DFT results

compound & space group & case & theory & remark & result & expt. \\
\hline
(3 1 1)-oriented α-calcium fluoride surface & - & 6.5 Å film & HISS & - & ionization potential 10.5 eV & CaF2 (Fm-3m): ionisation energy 11.96 eV (printed as work function, Fermi energy plus half the gap) \\
W₃MoS₅Te₃ & Pm & neutral Sᵢ, 24-atom cell & HSE & - & calculated widest gap near the Fermi level 0.218 eV; calculated gap between filled and empty levels 0.218 eV & - \\
YRhAu2 & P4/mmm & neutral Rh vacancy, 32-atom cell & r²SCAN+SOC & - & density of states within about 0.4 eV of the Fermi level 0.317 states/eV per atom & - \\
YScTi₂O₇ & C2 & - & GGA-PBEsol & - & shear modulus (Hill average) 41.37 GPa; Young's modulus (Hill average) 112.3 GPa; Poisson's ratio (Hill average) 0.357 & - \\
Mg2CdHgTe2Se2 & P1 & - & HLE17 & - & hole mass (harmonic mean over directions) 0.466 m_e & - \\
ZrIrSi & Pnma & - & r²SCAN+rVV10 & - & volume 16 Å³/atom & - \\
SrPt₃Si₂ & P6₃/mmc & - & r²SCAN & - & lattice constant a 4.189 Å; lattice constant c 14.66 Å; density 10.87 g/cm³; mean distance to the nearest neighbour 2.625 Å; shortest distance between two atoms 2.421 Å & - \\
Sr3MnN3 & P63/m & - & r²SCAN & doubtful & volume 19 Å³/atom & - \\
SrRuIrO₆ & P312 & - & r²SCAN+rVV10 & doubtful & largest spin moment on one atom 1.428 μB & - \\
Pb₄S₃Te & Cmmm & P_S (site 2 of 2), 1 in 12 & r²SCAN & - & lattice constant a 8.582 Å; lattice constant b 12.22 Å; lattice constant c 4.341 Å; mean distance from the doped site to its 6 nearest neighbours 2.899 Å; change in volume per atom -0.801 % & - \\
Cd₂ZnS₃ & Cm & P_S (site 5 of 6), 1 in 18 & DD-PBE0 & - & calculated widest gap near the Fermi level 1.497 eV; net spin moment of the cell 1 μB; largest spin moment on one atom 0.307 μB & - \\
SnHgSe2 & R3m & - & RS-DDH & - & calculated widest gap near the Fermi level 0.748 eV; calculated gap between filled and empty levels 0.748 eV & - \\
Ga₃AlAs₂Sb₂ & C2 & Sn_Ga (site 2 of 2), 1 in 12 & r²SCAN & doubtful & substitution energy 1.3 eV & - \\
Cd₂SnSiAs₄ & I4̄ & - & PET-OMat-S (machine-learned potential) & - & elastic constant C44 34.04 GPa; Poisson's ratio (Hill average) 0.288; longitudinal speed of sound in a polycrystal 4.045 km/s; transverse speed of sound in a polycrystal 2.208 km/s; elastic Debye temperature 243.9 K & - \\
C15 TiCr₂ & - & Co_Cr, 25% Co & r²SCAN+rVV10 & - & density of states within about 0.4 eV of the Fermi level 1.065 states/eV per atom & - \\
TaAl₇ & Fm3̄m & - & r²SCAN & - & density of states within about 0.4 eV of the Fermi level 0.584 states/eV per atom & - \\
Pb2SBr2 & Cmcm & - & r²SCAN+rVV10 & - & volume 31 Å³/atom & - \\
Ca₄Cu & Cc & Ag_Cu, 1 in 6 & SCAN+rVV10 & doubtful: it includes the strain energy of another functional's geometry & substitution energy -0.6 eV & - \\
(1 0 0)-oriented HfNb₂Ga₂ surface & P4/mbm & 17.5 Å film & GGA-PBEsol & - & calculated band gap 0.0 eV & - \\
(0 1 0)-oriented Ag₂SnSe₃ surface & Cmc2₁ & 7.3 Å film & GGA-PBEsol & - & ionization potential 5.3 eV & - \\
MgHfBi & - & (100) film, about 11 Å thick ({110} on the underlying tetragonal axes) & HISS & - & calculated band gap 0.0 eV & - \\
body-centered cubic vanadium & - & - & HISS & - & calculated band gap 0.0 eV & band gap 0 eV (a metal, no gap) \\
Pd₆AuAg & P4/mmm & neutral V_Pd (next to 4 Ag and 8 Pd), 32-atom cell, from the pure elements & GGA-PBEsol & - & formation energy 1.4 eV & - \\
Al₂PAs & R3m & neutral V_As (site 4 of 4), 48-atom cell & r²SCAN & - & net spin moment of the cell 1 μB; largest spin moment on one atom 0.084 μB & - \\
(101̄0)-oriented Ca₃AuIn₃Ge₂ surface & P6̄2m & 19.0 Å film & GGA-PBEsol & - & density of states within about 0.2 eV of the Fermi level 0.310 states/eV per atom & - \\
CsZn₂BO₃Cl₂ & R32 & N_O, 1 in 12 & HSE & - & substitution energy 4.7 eV & - \\
(1 0 0)-oriented WMoIrAg surface & Pmma & 8.9 Å film & r²SCAN & - & mean distance to the nearest neighbour 2.599 Å; distance between the film's outermost nuclei 7.996 Å; shortest distance between two atoms 2.400 Å & - \\
LaY₂ScO₆ & Cm & - & BEEF-vdW & doubtful: it includes the strain energy of another functional's geometry & formation energy -3.5 eV/atom & - \\
CaAl2Se4 & I422 & - & SCAN & - & electron effective mass 0.41 m_e & - \\
RuAl2 & I4/mmm & Ag substituting for Ru, 1 in 16 & r²SCAN & - & lattice constant a 3.138 Å; lattice constant c 8.435 Å; mean distance from the doped site to its 14 nearest neighbours 2.835 Å; change in volume per atom 0.948 % & - \\
(112̄0)-oriented Mn₂Fe₅Co surface & P6̄m2 & 3.7 Å film & r²SCAN & doubtful & surface energy 1.8 J/m2 & - \\
Ca2Zn7Al & P-4m2 & neutral Ca interstitial, 30-atom cell, from the pure elements & HSE & doubtful: it includes the strain energy of another functional's geometry & formation energy 2.3 eV & - \\